Ca₆SnO₈ (space group #225), Bi(Sn) center, 1 in 4 | DFT-r2SCAN | substitution energy E_sub: 3.01 eV
CoPd₇Pt (space group #44) | EAM (force field) | V/N: 14.3 Å3/atom
K₂CdSnS₄ (space group #121) | DFT-HSE06 | V/N: 26.2 Å3/atom
Mg₃Pt₁₂Ge (space group #123), Cd(Mg) center (site 1 of 2), 1 in 6 | HISS | D(E) averaged from about 0.4 eV below to about 0.4 eV above EF: 0.530 states/eV per atom
Cu2Sb-type MnAlGe, Si(Ge) center, 1 in 8 | DFT-PBEsol | lattice constant a: 3.838 Å | c: 5.815 Å | ⟨dNN⟩ (dopant site, 9-fold coordination): 2.551 Å | relative change in mean atomic volume: -0.745 %
MgZrN₂ (space group #62), Cu(Mg) center, 1 in 8 | r²SCAN+rVV10 | net μ_spin per cell: 1 Bohr magnetons | maximum atom-resolved spin moment: 0.487 Bohr magnetons
GdTaO4 (space group P2/c), Co substituting for Ta, 1 in 4 | DFT-HSE06 (remark: doubtful) | theoretical widest gap in the density of states around EF: 2.000 eV
BaSr₂Mg (space group #12), Cd(Mg) center, 1 in 8 | DFT-HSE06 (remark: doubtful: it includes the strain energy of another functional's geometry) | substitution energy E_sub: -0.50 eV